According to r2SCAN+rVV10 shifted to the HSE06 gap, monoclinic KNa2TlCl4 (P2/m) has a refractive index at long wavelengths of 1.74, an electronic permittivity of 3.04, a refractive index at 589 nm of 1.78, a birefringence at long wavelengths of 0.026, a birefringence at 589 nm of 0.028 and a Abbe number of 29. At the r2SCAN level, SrMnOS (Cmc21) shows a distance to the next valence band of its spin of 0.00 eV. According to r2SCAN+rVV10 shifted to the HSE06 gap, Rb2TeI2Br4 (I4/mmm) has a refractive index at long wavelengths of 2.31, an electronic permittivity of 5.35, a refractive index at 589 nm of 2.69, a birefringence at long wavelengths of 0.267, a birefringence at 589 nm of 0.581 and an onset of direct absorption at 1 per μm of 2.45 eV. According to r2SCAN, orthorhombic Ca12Zn5In (Immm) has a resistivity times mean free path along worst axis of 41.7 ×10⁻¹⁶ Ω m² and a spin polarisation of current of -5 %. According to r2SCAN, rhombohedral CaGe3 (R-3m) has a volume of 20.9 Å³ per atom. According to r2SCAN, triclinic tripotassium hexafluorocuprate (K3CuF6) (P-1) has a mean Bader charge (K) of 0.90 e, a mean Bader charge (Cu) of 1.75 e and a mean Bader charge (F) of -0.74 e. At the r2SCAN+rVV10 level, tetragonal RbKCdCl4 (I4mm) shows an electron mass (in the ab plane) of 0.42 m_e and an electron mass (along c) of 0.95 m_e. According to r2SCAN+rVV10, Ta2VTe6 (C2/m) has a net moment of 0.00 μB per atom.